Calculated properties

Ba4ScIr3O12 (barium scandium iridium oxide) (#166) was studied in DFT-r2SCAN, where its average Bader charge of Ba equals 1.62 e, its average Bader charge of Sc equals 2.08 e, its average Bader charge of Ir equals 1.73 e and its average Bader charge of O equals -1.15 e.

Within r²SCAN+rVV10, KTaCl6 (C2/c) is found to have a bulk-to-shear modulus ratio of 2.04, a v_l of 2.82 km/s, a shear sound velocity of 1.54 km/s, a mean sound speed of 1.71 km/s, a Debye temperature (Θ_D) of 172 K and a glass limit of κ_lat of 0.37 W/mK.

CaPdSi (calcium palladium silicide) (#62) was studied in DFT-r2SCAN, where its Re(ε) at 633 nm equals -4.1 and its imaginary permittivity ε″ at 633 nm equals 7.7.

Within DFT-HSE06, Li6FeCl8 (I4/mmm) is found to have a maximum magnitude of the atomic-sphere moment μ(Fe) of 3.62 μB.